First-principles data

Calculations on wurtzite AlN with Er on 50% of the cation sites (stress-free, one quasi-random Al24Er24N48 cell) with PBEsol yield a piezoelectrically stiffened longitudinal sound velocity along the c axis of 5.59 km s⁻¹.
Calculations on Hf0.5Zr0.5O2:Lu (6.25 cat%) in the monoclinic P21/c phase with compensating V_O on 1.56% of sites (epitaxially strained to the (001) plane of the polar phase at -2% biaxial strain, in its own lowest-energy orientation, single Hf15Zr15Lu2O63 SQS) with r2SCAN+rVV10 yield an average Born effective charge of Lu of 3.79 e, an average Born effective charge of Hf of 5.15 e, an average Born effective charge of Zr of 5.25 e and an average Born effective charge of O of -2.60 e.
With ωB97M-V//ωB97X-D3(BJ), we obtain for gaseous Fe(CO)2⁻ (doublet, anion of: dicarbonyliron) (remark: the quartet is spin-contaminated, so the true gap may differ much; a ground state's spin is unsure; spin-contaminated) an Eel(quartet) − Eel(doublet) of 0.30 eV.
Calculations on tetragonal (P42/nmc) ZrO2 with La on 6.25% of the cation sites and Nb on 6.25% of the cation sites (clamped to the polar phase's (001) plane at 0% biaxial strain, in its own lowest orientation, one quasi-random Zr28La2Nb2O64 cell) with r²SCAN (remark: the same calculation in r2SCAN+rVV10 missed its lab check) yield a tr(ε^S)/3 (static, relative) of 53.6, a static permittivity normal to the film at fixed strain, with its fourfold axis in the film's plane of 70.8, a lowest principal clamped static permittivity ε^S of 20.0, an intermediate principal value of the clamped static dielectric tensor of 65.3 and a largest eigenvalue of the static dielectric tensor at fixed strain of 75.4.
With r2SCAN-D4/SMD//B3LYP-D4, we obtain for the aqueous cleavage of the Si-N bond of Si(NH2)2F-NHSiH3 (a cluster model of silicon nitride) by HF with acetic acid (3 further explicit waters, etchant at 1 mol/L, its parts already together, associative path) (remark: this method missed its lab check; probably overstates the barrier, as another protonated group would leave first; ωB97M-V's Si-N barriers are far below those from measured etch rates) a Δ‡G at 25 °C (greatest increase from the reactants or any preceding local minimum, counting those off the path) of 46.8 kJ mol⁻¹ and a log10 of the pseudo-first-order Eyring rate constant per bond in s⁻¹ at 25 °C and 1 mol/L preassociated etchant of 4.6.
Calculations on the gas-phase dissociative ionization e⁻ + MoO2Cl(NH2) → MoOCl(NH2)⁺ + O + 2 e⁻ with ωB97M-V//ωB97X-D3(BJ) (remark: not checked against measurements) yield a 0 K thermochemical threshold energy of 14.34 eV.
With HSE06 on r2SCAN geometries, we obtain for an O atom (bonded to 2 In and 1 Ga; 2.53 Å from the defect) at an O vacancy holding one H (charge -1; as H on metal; the missing O was bonded to 1 In and 2 Ga; nearest metals Ga at 1.8 Å, In at 2.1 Å, Ga at 2.7 Å, In at 3.2 Å and Zn at 3.3 Å) in a-InGaZnO (In:Ga:Zn = 2:1:1) (remark: such values missed their lab check; a learned potential made the glass; it may ionize in a larger cell; metals trap two of the electrons, and in HSE06 such forms are almost never as stable as charge +1; includes a lasting rearrangement of the glass) an oxygen-17 quadrupolar coupling C_Q of 5.36 MHz.
With rev-vdW-DF2//r2SCAN+rVV10, we obtain for the reaction N-H* + GaMe3 → N-GaMe2* + CH4 (first ligand exchange) on β-Si3N4(0001) bearing 6.0 NH2 groups and 6.0 NH groups per nm² (1.50 nm² simulation cell) (remark: not checked against measurements) an adsorption energy before reaction (negative if bound) of -0.89 eV, an energy change on going from the separated reactants to the separated products of -0.90 eV, a reaction energy to the adsorbed product state, referenced to the separated reactants, before desorption of -1.01 eV and a desorption energy of the gaseous product of 0.11 eV.
With r2SCAN+rVV10, we obtain for an antipolar o-Hf0.5Zr0.5O2 (001) film (Pbca, freestanding, 2 cation layers thick) (10.0 x 5.2 x 5.1 Å reference cell for hkl, interleaved Hf and Zr planes, uncovered surfaces) (remark: not checked against measurements; the film left that phase as it relaxed, and what it became depends on the search) a surface excess energy per unit area relative to the parent crystal, averaged over both sides of 1.705 J/m^2, an energy above the bulk monoclinic (P21/c) polymorph of 1418.5 meV per cation and a magnitude of the vacuum potential step across the slab of 0.64 eV.
Calculations on the loss of one H atom from adsorbed CH3CH2CH2CH to the Ir(111) surface, leaving CH3CH2CH2C* and H* with r2SCAN+rVV10//rev-vdW-DF2 (remark: not checked against measurements) yield a reaction energy with each species adsorbed separately of -0.94 eV.
Calculations on gaseous CH3NCCH2 with PBE0-D3(BJ) yield a molecular dipole of 1.37 D, a HOMO energy (E_HOMO) of -6.63 eV, a theoretical E_LUMO − E_HOMO of 6.44 eV, a zero-point energy of 190.5 kJ mol⁻¹ and a standard molar entropy S°_m(298 K) of 288 J/(mol K).
Calculations on gaseous BH(PH3) (name: hydrido(phosphine)boron) with ωB97M-V//ωB97X-D3(BJ) yield a B 2p AO contribution to the ionized MO (vertical ionization) of 67 %, a H 1s AO contribution to the ionized MO (vertical ionization) of 17 %, a P 3p AO contribution to the ionized MO (vertical ionization) of 5 %, a proportion of the orbital vacated on vertical ionisation lying outside the occupied shells of the free atoms of 11 % and a root-mean-square radius of the orbital emptied on vertical ionisation of 1.6 angstrom.
Calculations on Ti substituting for Al at the Σ3 (111)[1-10] symmetric tilt grain boundary in CsCl-type NiAl (one solute atom per 0.57 nm²) with RPBE (remark: not checked against measurements) yield an energy change on moving the solute from a substitutional site in bulk NiAl to the most stable segregation site of -0.29 eV.
Calculations on GaN (space group P63mc) (wurtzite, uniaxial tension along [0001], all other stress components relaxed) with HSE06 on r2SCAN geometries (remark: the same calculation in r2SCAN missed its lab check) yield a theoretical tensile strength (estimated at the strain of the r2SCAN stress peak) of 34.8 GPa.
With r2SCAN+rVV10, we obtain for the reaction O-[C3H9Si]* + Hf(OiPr)4 → O-Hf(OiPr)3* + [C3H9Si]OiPr (Hf(OiPr)4 = tetraisopropoxohafnium) at a full inhibitor layer of (dimethylamino)trimethylsilane (bound by SiMe3(NMe2) + H* → SiC3H9* + C2H7N; 2.8 per nm²), less one molecule per cell, on a-SiO2 (4.1 OH/nm²) (1.45 nm² periodic slab model) (remark: not checked against measurements; one patch of a glass that a learned potential made; the slab has a lower form; the top may be a constrained point on the way into the layer) an apparent barrier (transition state vs. separated reactants) of -0.34 eV.
Calculations on the band of the symmetric Ge-H stretch of GeH3 bonded to Ge (one mode per cell) at the reacting site before the step GeH3* → GeH* + H2(g) (at the two atoms of one dimer (Ge-GeH3 and Ge-H)) on otherwise H-terminated Ge(001)-2×1 (slab model with a cell area of 2.6 nm²) with r2SCAN+rVV10 yield a mean bond distance of the stretching bonds of 1.530 angstrom and a longitudinal Cartesian force constant between the bonded atoms of 15.7 eV/Å².
Calculations on the aqueous oxidation of the Si-H bond of Si(NH2)3-H (a cluster model of hydrogen-rich nitride or polysilazane) by HO2⁻ (3 additional explicit water molecules, 1 M etchant, stepwise oxidation) with DLPNO-CCSD(T)/CBS//B3LYP-D4 plus ωB97M-V/SMD solvation (remark: this method missed its lab check; the change with temperature is unreliable) yield a log10 of the Eyring rate constant per bond (s⁻¹) at 80 °C and 1 M etchant of 3.9.
With r²SCAN, we obtain for decohesion at a (0001) layer of interstitial oxygen atoms in Ru (space group P63/mmc) (3.95 O atoms/nm² (1 per 4 primitive surface cells), charge-neutral supercell, cleaved between atomic layers 2.13 Å apart, O on the relaxed cleavage surface) a work function Φ (of the face with O) of 5.23 eV.
Calculations on one Re atom on free-standing graphene with a four-atom hole (one C and its three neighbours) whose 6 rim atoms each carry one H with RPBE on r2SCAN+rVV10 geometries (remark: not checked against measurements; a trap on the path costs more to leave; assumes that the spin changes freely; leaving the opening costs more) yield a ΔE‡ for passage through the sheet, relative to the landing site of 0.57 eV.
Calculations on the reaction Al(CH3)2(Cp)* → Al(CH3)(Cp)* + CH3* on Al-terminated Al3Ta(110) with harmonic transition-state theory on optB88-vdW//rev-vdW-DF2 (remark: the same calculation in rev-vdW-DF2 missed its lab check on barriers; only an estimate, as no saddle converged) yield a decadic logarithm of the forward rate coefficient in s⁻¹ at 200 °C of 6.1, a decadic logarithm of the forward rate coefficient in s⁻¹ at 300 °C of 7.3, a decadic logarithm of the forward rate coefficient in s⁻¹ at 400 °C of 8.2, a log10 of the reverse rate constant in s⁻¹ at 300 °C, per site at unit coverages of 7.6 and a log10 of the probability of reaction per surface impingement from the gas at 300 °C of -0.1.
With transition-state theory on optB88-vdW//r2SCAN+rVV10, we obtain for the reaction Ru(tmm)(CO)3 → Ru(tmm)(CO)2* + CO* (Ru(tmm)(CO)3 = tricarbonyl(trimethylenemethane)ruthenium) at a full inhibitor layer of acetic acid (bound by AcOH → C2H3O* + O* + ½ H2; 3.9 per nm²), less one molecule per cell, on clean molybdenum (110) surface (1.54 nm² surface unit cell, gas-phase pressure of 10 Pa) (remark: not checked against measurements; from a constrained structure, not a true saddle; the inhibitors move aside, over an unknown barrier; the top may be a constrained point on the way into the layer; with estimated vibrations) a log10(r_net / s⁻¹) per site at 150 °C, competing reactions neglected of -11.2, a log10(r_net / s⁻¹) per site at 250 °C, competing reactions neglected of -9.6 and a log10(r_net / s⁻¹) per site at 350 °C, competing reactions neglected of -8.6.
With r2SCAN molecular dynamics, we obtain for one impact of a neutral 50 eV Ar atom on clean (111) surface of copper (impact along the surface normal, target point offset 0.1 Å from the center of the largest top-layer opening, initial lateral distances 1.36 and 1.47 Å to top Cu atoms, substrate temperature 0 K, depths referenced to the highest host atom, positive inward) (remark: one trajectory, not a mean) a projectile depth at 0.8 fs of -3.72 angstrom, a projectile depth at 5 fs of -3.07 angstrom, a projectile depth at 9.2 fs of -2.42 angstrom, a projectile depth at 13.4 fs of -1.77 angstrom, a projectile depth at 17.8 fs of -1.12 angstrom and a projectile depth at 21.6 fs of -0.62 angstrom.
Calculations on Hacac adsorbed on Si-terminated PtSi(011) (axes b < a < c) (Hacac: acetylacetone (enol)) with rev-vdW-DF2 (remark: this method missed its lab check on binding energies) yield a ΔG_ads (harmonic approximation, 200 °C, 10 Pa) of -0.51 eV, a ΔG_ads (harmonic approximation, 300 °C, 10 Pa) of -0.21 eV and a ΔG_ads (harmonic approximation, 400 °C, 10 Pa) of 0.08 eV.
With scalar-relativistic LDA, we obtain for the isolated neutral Sn–Pb diatomic system (lowest electronic state found, relative to the separated-atom limit) (remark: not checked against measurements) an energy relative to the separated atoms at R = 0.4 Å of 8849.5 eV, an energy relative to the separated atoms at R = 0.45 Å of 6205.6 eV, an energy relative to the separated atoms at R = 0.5 Å of 4507.1 eV, an energy relative to the separated atoms at R = 0.6 Å of 2540.3 eV, an energy relative to the separated atoms at R = 0.7 Å of 1474.3 eV and an energy relative to the separated atoms at R = 0.8 Å of 886.3 eV.
With r2SCAN+rVV10, we obtain for Cl adsorbed on clean TiN(100), coverage 5.6 nm⁻² (in-plane supercell area: 0.71 nm2) an electronic work function of 5.92 eV and a work function shift with respect to the unmodified surface of 3.12 eV.
With DD-PBE0, we obtain for interstitial H in amorphous In-Ga oxide (In:Ga = 1:5) (180-atom sample no. 8) (remark: a learned potential made the glass; not checked against measurements) a (+1/-1) CTL below the CBM (minimum-energy site for each charge, hydridic H only at -1) of 0.04 eV and an E_CBM − ε(+1/-1), each charge state in its own ground-state site of 0.37 eV.
With LC-ωPBE-D3(BJ)/SMD//B3LYP-D4, we obtain for OH⁻-induced Si–Si cleavage of Si(SiH3)(OH)F-SiH3 in water (cluster model for Si) (explicit solvation by 3 further H2O, 1 mol dm⁻³ etchant, by an associative mechanism) (remark: this method missed its lab check) a free energy of activation ΔG_act (25 °C, max. rise from reactants or any prior minimum) of 42.9 kJ mol⁻¹ and a log10 of the Eyring rate constant per bond (s⁻¹) at 25 °C and 1 M etchant of 5.3.
With r2SCAN with semicore states, we obtain for an In atom (bonded to 5 O at 2.04 to 2.55 Å) in amorphous In2O3 (defect-free quenched configuration #2) (remark: such values missed their lab check, which had only other elements; a learned potential made the glass) an indium-115 quadrupolar coupling C_Q of 309 MHz.
Calculations on the reaction AlBr2I(g) + e⁻ → AlBr2⁺(g) + I⁻(g) + e⁻ with B2GP-PLYP-D3(BJ)//ωB97X-D3(BJ) (remark: not checked against measurements) yield a 0 K thermochemical threshold energy of 7.99 eV.
With r2SCAN+rVV10 with HSE06 band edges, we obtain for Na on B's site in h-BN (space group P63/mmc) (remark: the host's gap may be too narrow) a (0/-1) charge transition level above the VBM of 2.78 eV, a (0/-1) charge transition level below the CBM of 2.73 eV, a (-1/-2) charge transition level above the VBM of 3.69 eV and a (-1/-2) charge transition level below the CBM of 1.83 eV.
With ωB97M-V//ωB97X-D3(BJ), we obtain for the electron-induced heterolysis In(O2CH)3 → In(O2CH)2⁺ + O2CH⁻ in the gas phase (remark: not checked against measurements) a 0 K thermochemical threshold energy of 8.17 eV.
Calculations on an Al_Hf–V_O pair at the 180° domain wall lying in the (100) plane of the polar o-phase (Pca2₁) of Hf0.5Zr0.5O2 (with the tetragonal pattern reversed and the polar layers in register, cations ordered in planes that alternate along c, charge +1, defect at (0, 0, 0) and (0.25, -0.25, -0.25) of the non-polar parent's cell, 3-fold O site, one defect per 51 Å² of wall, wall moving with oxygen crossing the cation plane) with r2SCAN on r2SCAN+rVV10 geometries (remark: not checked against measurements) yield a domain-wall propagation barrier in the absence of the defect, at equal wall area of 0.105 eV.